First-principles data

| formula | symmetry | system | theory | remark | mean outward displacement of first-shell atoms from the defect site [Å] | largest host-atom relaxation distance [Å] |
|---|---|---|---|---|---|---|
| monoclinic ZrO2 | P21/c | neutral O vacancy (4-fold site), 24-atom cell | DFT (PBE) | - | 0.004 | 0.073 |
| trigonal AlGa5As6 | P3m1 | neutral As_Ga center (site 3 of 5), 36-atom cell | DFT (PBEsol) | - | 0.125 | 0.157 |
| tetragonal strontium titanate | P4/mmm | neutral V_Ti center, under +1.5% of biaxial strain in the (001) plane, 30-atom cell | DFT (PBEsol) | - | 0.114 | 0.172 |
| AlNb2C MAX phase | - | neutral V_C center, 32-atom cell | r2SCAN meta-GGA | - | 0.010 | 0.021 |
| GaGe2SbTe5 | P3m1 | neutral Ga-on-Ge antisite (site 1 of 2), 36-atom cell | rev-vdW-DF2 | - | -0.019 | 0.041 |
| trigonal VHfN2 | P3m1 | neutral v_V center, under +2.4% of biaxial strain in the (0001) plane, 36-atom cell | DFT (PBEsol) | - | 0.142 | 0.173 |
| CrHf2CN2 | P3m1 | neutral Cr-on-Hf antisite (next to 3 C and 3 N), 24-atom cell | DFT (PBEsol) | doubtful | -0.019 | 0.060 |
| trigonal ordered GaSe0.5S0.5 | P3m1 | neutral V_Se center (site 1 of 4), 48-atom cell | PBE+D3(BJ) | - | -0.372 | 0.377 |